Compound & Space group & Case & Method & Remark & Result \\
\hline
CoNi2Si6 & Immm, #71 & - & TPSS & - & density of states within about 0.4 eV of the Fermi energy 0.167 states/eV per atom \\
NbW3S4Se4 & Pm, #6 & neutral missing Se atom (v_{Se}) (site 1 of 4), 24-atom cell & PBE+D3(BJ) & doubtful & density of states within about 0.4 eV of the Fermi energy 0.288 states/eV per atom \\
Si3CGe2 & I-4m2, #119 & neutral missing Ge atom (v_{Ge}), 30-atom cell & DFT-PBEsol & doubtful & density of states within about 0.4 eV of the Fermi energy 0.078 states/eV per atom \\
TaSi5C6 & P3m1, #156 & substitutional Ga impurity at the Si site (Ga_{Si}) (site 4 of 5), 1 in 20 & GFN1-xTB (tight binding) & - & density of states within about 0.4 eV of the Fermi energy 0.236 states/eV per atom \\
Rh2Co2NiPtAl6 & Imm2 & - & DFT-r2SCAN & - & density of states within about 0.4 eV of the Fermi energy 0.310 states/eV per atom; degree of spin polarisation around EF 20.24 %; highest spin moment of any atom 1.184 μB \\
Ni3PdSi4 & Pm, #6 & substitutional In impurity at the Si site (In_{Si}) (site 4 of 4), 6.25% In & DFT-PBEsol & - & density of states within about 0.4 eV of the Fermi energy 0.284 states/eV per atom \\
ordered Hf0.25Zr0.5Ti0.25N & P4/mmm, #123 & substitutional W impurity at the Zr site (W_{Zr}), 12.5% W & DFT-r2SCAN & - & density of states within about 0.4 eV of the Fermi energy 0.366 states/eV per atom \\
CsTiF3 & Pm-3m, #221 & neutral missing Ti atom (v_{Ti}), 40-atom cell & DFT-PBEsol & doubtful & density of states within about 0.4 eV of the Fermi energy 0.609 states/eV per atom; degree of spin polarisation around EF 65.12 % \\